| crystal | system | functional | kinetic energy of the Co along the normal (at 12.77 fs) [eV] | kinetic energy of the Co along the normal (at 23 fs) [eV] | kinetic energy of the Co along the normal (at 36.3 fs) [eV] | kinetic energy of the Co along the normal (at 48.68 fs) [eV] | kinetic energy of the Co along the normal (at 65.88 fs) [eV] | kinetic energy of the Co along the normal (at 86.93 fs) [eV] |
|---|---|---|---|---|---|---|---|---|
| clean (0001) surface of cobalt | recoil ejection of Co from the surface, one recoil event of 6.708 eV, momentum normal to the surface and toward the vacuum, outermost Co held to the surface by 9 Co–Co bonds, 0.63 nm² cell at 0 K | r²SCAN molecular dynamics | 6.17 | 5.47 | 4.42 | 3.49 | 2.42 | 1.54 |